First-principles data

1. magnesium oxide, Co_Mg center, charge 0, spin 3/2, about D2h symmetry, nucleus: Co with 6 O at 2.12 to 2.13 Å, part of the defect and with the most spin: PBEsol on HSE06 geometries (remark: not checked against measurements; a mean over unlike nuclei or directions; another electronic state than HSE06's) ⁵⁹Co NQCC -70.7 MHz
2. zinc blende SiGe (F-43m), Co_Si center, an ordered alloy, charge -1, spin 1, about Cs symmetry, nucleus: Co with 4 Ge at 2.36 to 2.41 Å, part of the defect and with the most spin: PBEsol on HSE06 geometries (remark: not checked against measurements) ⁵⁹Co NQCC 45.6 MHz